DFT results

compound & symmetry & system & method & theoretical band gap [eV] & measured \\
\hline
Mg4 Sn3 & Immm, orthorhombic & - & HSE06 hybrid DFT & 0.00 & - \\
Se & C222$_{1}$, orthorhombic & -1% axial strain in the [010] direction & GW (G0W0 from r2SCAN) & 1.66 & unstrained Se (P3121): band gap 1.89 eV (300 K) \\
Cu1 Fe1 Ir6 & P4/mmm, tetragonal & - & BLYP & 0.00 & - \\
Ti8Co7Ir & I4/mmm & at 4 GPa & HSE06 hybrid DFT & 0.00 & - \\